First-principles data

tetragonal potassium niobium oxide, uniaxial strain ε = -4.5% along [001] by rSCAN => strain energy per atom 15.00 meV per atom, applied uniaxial stress (σ > 0 for tension) -3.942 GPa
In2Ga2S3Se (R3m), +1% biaxial strain in the (0001) plane by r2SCAN+D3(BJ)+SOC => strain energy per atom 1.676 meV per atom, mean biaxial stress (tension positive) 1.075 GPa
wurtzite CdSe (P63mc), -1.5% biaxial strain in the (11-20) plane by vdW-DF2 => strain energy per atom 2.703 meV per atom, mean biaxial stress (tension positive) -0.792 GPa
ordered GaP0.5As0.5 (#156), +3.38% [11-20]/[1-100] shear strain by r2SCAN => strain energy per atom 4.061 meV per atom, shear stress 1.792 GPa
zinc-blende boron phosphide (#216), +1.5% [001]/[110] shear strain by r2SCAN => strain energy per atom 1.629 meV per atom, shear stress 2.989 GPa
ordered In0.25Ga0.75P0.5Sb0.5 (#115), -2% (001) biaxial strain by PBEsol => strain energy per atom 6.355 meV per atom, mean biaxial stress (tension positive) -2.054 GPa
wurtzite magnesium telluride, +1.5% [11-20]/[1-100] shear strain by PBEsol => strain energy per atom 0.254 meV per atom, shear stress 0.163 GPa
Pb5SnS5Se (P3m1), +2.4% biaxial strain in the (0001) plane by r2SCAN => strain energy per atom 7.489 meV per atom, mean biaxial stress (tension positive) 1.853 GPa
chalcopyrite magnesium silicon phosphide, uniaxial strain ε = +1% along [100] by PBEsol => strain energy per atom 0.444 meV per atom, applied uniaxial stress (σ > 0 for tension) 0.704 GPa
2H-Si0.5Ge0.5, +3.6% [11-20]/[0001] shear strain by LDA => strain energy per atom 3.891 meV per atom, shear stress 1.670 GPa
CdO (Fm-3m), -1.6% biaxial strain in the (001) plane by PET-OMAD-S (machine-learned potential) => strain energy per atom 4.481 meV per atom, mean biaxial stress (tension positive) -3.646 GPa
Cs2NaInI4 (#10), +3% (001) biaxial strain by r2SCAN => strain energy per atom 3.422 meV per atom, mean biaxial stress (tension positive) 0.373 GPa
InGa2P3 (#119), +3% (001) biaxial strain by PBEsol => strain energy per atom 13.00 meV per atom, mean biaxial stress (tension positive) 3.216 GPa
Si3C (#31), -0.5% (100) biaxial strain by Tersoff (force field) => strain energy per atom 0.753 meV per atom, mean biaxial stress (tension positive) -1.691 GPa
ordered Sc0.5In0.25Al0.25N (#6), uniaxial strain ε = -1% along [010] by PBEsol => strain energy per atom 0.608 meV per atom, applied uniaxial stress (σ > 0 for tension) -1.481 GPa
anatase (titania), -1% (100) biaxial strain by PBEsol => strain energy per atom 2.378 meV per atom, mean biaxial stress (tension positive) -3.180 GPa
wurtzite cadmium sulphide, -2.25% axial strain along [1-100] at fixed cross-section by LDA => strain energy per atom 3.569 meV per atom, applied uniaxial stress (σ > 0 for tension) -2.113 GPa
Rb2CsKAg4S4 (C2/m), +2% biaxial strain in the (100) plane, other dimensions held by CHGNet 0.3.0 (machine-learned potential) => strain energy per atom 5.531 meV per atom, mean biaxial stress (tension positive) 1.485 GPa
ordered BaSe0.75Te0.25 (#139), uniaxial strain ε = -0.5% along [110] by WC => strain energy per atom 0.150 meV per atom, applied uniaxial stress (σ > 0 for tension) -0.216 GPa
ScAl3N4 (Pm), +2% biaxial strain in the (100) plane by vdW-DF2 => strain energy per atom 9.521 meV per atom, mean biaxial stress (tension positive) 6.279 GPa
CrVO4-type indium vanadate, uniaxial strain ε = -0.8% along [100] by PBEsol => strain energy per atom 0.383 meV per atom, applied uniaxial stress (σ > 0 for tension) -1.125 GPa
M'-yttrium tantalate (#13), +1% (100) biaxial strain by PBEsol => strain energy per atom 2.036 meV per atom, mean biaxial stress (tension positive) 2.653 GPa
MgCd2Te3 (#36), uniaxial strain ε = -2.25% along [001] by PBEsol => strain energy per atom 2.636 meV per atom, applied uniaxial stress (σ > 0 for tension) -1.097 GPa
Ba4Ge3O10 (#139), +1.5% axial strain along [110] at fixed cross-section by optPBE-vdW => strain energy per atom 2.132 meV per atom, applied uniaxial stress (σ > 0 for tension) 3.634 GPa
Pb2MgSnSe4 (P2/m), +2.25% uniaxial strain along [010] by SG4 => strain energy per atom 2.296 meV per atom, applied uniaxial stress (σ > 0 for tension) 1.293 GPa
Ba2Te2SeS (P1), -1.2% biaxial strain in the (001) plane by r2SCAN => strain energy per atom 1.602 meV per atom, mean biaxial stress (tension positive) -0.598 GPa
ordered Ga0.5Al1.5PBi (#160), biaxially strained by +1.5% in the (0001) plane, cell otherwise fixed by HSE03 => strain energy per atom 4.985 meV per atom, mean biaxial stress (tension positive) 1.988 GPa
Cu2CdSiSe4 (#31), +2% axial strain along [100] at fixed cross-section by r2SCAN => strain energy per atom 2.805 meV per atom, applied uniaxial stress (σ > 0 for tension) 1.980 GPa
ordered Ga0.5Al0.5P0.25As0.75 (#42), -1.5% (001) biaxial strain by r2SCAN => strain energy per atom 4.105 meV per atom, mean biaxial stress (tension positive) -2.012 GPa
BC8 silicon, +1.8% [001]/[110] shear strain by LAK => strain energy per atom 1.423 meV per atom, shear stress 1.390 GPa
Cs2Bi2O5 (#1), -2.25% axial strain along [100] at fixed cross-section by MACE-MPA-0+D3(BJ) (machine-learned potential) => strain energy per atom 2.967 meV per atom, applied uniaxial stress (σ > 0 for tension) -1.926 GPa
La2CoRh2Ni (#12), uniaxial strain ε = +0.8% along [010] by MACE-MPA-0 (machine-learned potential) => strain energy per atom 0.383 meV per atom, applied uniaxial stress (σ > 0 for tension) 0.855 GPa